At the PBEsol level, Hf$_{3}$Rh$_{2}$PdAl$_{3}$ in P$\bar{6}$2m shows an enthalpy of formation of -0.8 eV atom⁻¹.
At the SevenNet-l3i5 (machine-learned potential) level, perovskite-type SmRh$_{3}$B shows an enthalpy of formation of -0.8 eV atom⁻¹.
According to WC, MgZrPd2 in P63/mmc has an enthalpy of formation of -0.7 eV atom⁻¹.
According to PBEsol, Fe2Cu4Al5In3 in C2 has an enthalpy of formation of -0.1 eV atom⁻¹.
According to MACE-MPA-0 (machine-learned potential), Sn$_{4}$Pb$_{2}$STe$_{5}$ in P3m1 has an enthalpy of formation of -0.4 eV atom⁻¹.
According to PBEsol, Zr$_{2}$PdCu$_{3}$Al$_{2}$ in P3m1 has an enthalpy of formation of -0.5 eV atom⁻¹.
According to RPA@r²SCAN, ZrSHCl in R3m has an enthalpy of formation of -1.5 eV atom⁻¹.
At the vdW-DF3-opt2 level, HfAuCuIn in F-43m shows an enthalpy of formation of -0.3 eV atom⁻¹.